non-crystalline HfO2 with 6.7 surface OH groups per square nanometer, reaction O-H* + AlMe2(OiPr) → O-AlMe(OiPr)* + CH4 (AlMe2(OiPr) = isopropoxodimethylaluminium), 1.19 nm² cell | optB88-vdW//r2SCAN+rVV10 (remark: r2SCAN+rVV10 missed its lab check on barriers; includes a rearrangement of the surface; one patch of a glass that a learned potential made) | activation barrier (from the adsorbed state) 0.97 eV
reaction Rh(CH3C(O)CHC(CH2)O)(acac)* → Rh(acac)* + CH3C(O)CHC(CH2)O* on Rh(111) precovered with 2.5 I per nm², 1.57 nm² cell, acac: acetylacetonate | rev-vdW-DF2 (remark: this method missed its lab check on clean surfaces' barriers; DFT didn't follow the whole path; the clean surface's cell may differ in width; the clean surface's value is doubtful) | energy of the transition state less that on the clean surface, both relative to the gas 0.38 eV
InGaZnO4 (P2/m), Sn on Ga's site next to interstitial O, Ga and Zn ordered in rows, charge -1, Cs symmetry, local vibrational mode: the highest of 2 found about its light atoms, mainly a stretch of Sn-O | RPBE at r2SCAN's lattice (remark: its lab check passed, but had no case like this; further local modes may be missing) | harmonic wavenumber 793 cm-1
fluorinated bixbyite In2O3(111), with 3.4 F per nm², ligand transfer F* + Sn(acac)2 → acac* + SnF(acac), which hands acac to a top In atom (originally bonded to 3 O and 3 F), 1.78 nm² cell | r2SCAN+rVV10 (remark: not checked against measurements) | adsorption energy before reaction (negative if bound) -1.58 eV | reaction energy (from the separated reactants to the adsorbed products, before desorption) -2.06 eV | reaction energy (from the separated reactants to the separated products, in the surface's lowest form found) -0.55 eV
hydroxylated (10-10) face of wurtzite-phase ZnO with singly coordinated OH at 3.0 nm⁻², bridging OH at 3.0 nm⁻² and molecular H2O at 3.0 nm⁻², band of the O-H stretch of OH bonded to Zn (4 modes per cell), 1.3 nm² cell | DFT-PBEsol (remark: such values missed their lab check in r2SCAN+rVV10) | harmonic wavenumber (intensity-weighted mean) 3711 cm-1
Co/Si-terminated CoSi(100) with one Co atom 0.9 Å below the surface replaced by O, O relaxes off the site | r2SCAN+rVV10 on rescaled rev-vdW-DF2 geometries (remark: the same calculation in rev-vdW-DF2 missed its lab check on pure metals; the slab may have a lower magnetic state; the clean slab may be magnetic) | substitution energy (O taken from gaseous H2O minus H2, Co returned to ferromagnetic solid Co) 0.33 eV
gas-phase ion-pair dissociation e⁻ + AlH2Cl → AlH2⁺ + Cl⁻ + e⁻ | CCSD(T)//ωB97X-D3(BJ) (remark: not checked against measurements) | thermochemical threshold energy at 0 K 8.71 eV
Al(N(CH3)2)2 adsorbed on Al-terminated θ-CuAl2(001) | rev-vdW-DF2 (remark: this method missed its lab check) | formation energy (against Al(s), CH4(g), NH3(g) and H2(g)) 1.49 eV
an isolated pair of neutral Cl and Ta atoms, lowest electronic state found, relative to the separate atoms | scalar-relativistic MP2 (remark: not checked against measurements; lacks spin-orbit coupling, which matters here) | interaction energy (1.6 Å apart) 4.964 eV
adsorbate-free Ru (0001) facet, Cl atom (bonded to W, and to 2 Ru of the surface; one of 2 alike) of intact adsorbed WCl5, coverage 0.99 per nm² | r2SCAN+rVV10 (remark: at best metastable, as a reacted form is lower) | bond length Cl-W 2.56 Å | shortest bond length Cl-Ru (to the surface) 2.48 Å | longest bond length Cl-Ru (to the surface) 2.59 Å | height above the adsorbate-free surface's top heavy atom 2.1 Å
single Ru atom adsorbed on a pseudomorphic Ta bilayer on Mo(110) | RPBE (remark: not checked against measurements; the added element's arrangement is assumed) | hopping diffusion barrier in the easiest direction 0.608 eV
amorphous mixed oxide of indium, gallium and zinc in the atomic proportions 5:1:3, O atom (bonded to 3 In; 3.13 Å from the defect) at interstitial H (charge -1; as a hydroxyl; nearest metals In at 2.4 Å, In at 2.6 Å, In at 2.6 Å, Ga at 2.7 Å and In at 3.0 Å) | HSE06 on r2SCAN geometries (remark: such values missed their lab check; a learned potential made the glass; the structure isn't a minimum in HSE06; it may ionize in a larger cell; metals trap two of the electrons, and in HSE06 such forms are almost never as stable as charge +1) | quadrupole coupling C_Q of ¹⁷O 4.72 MHz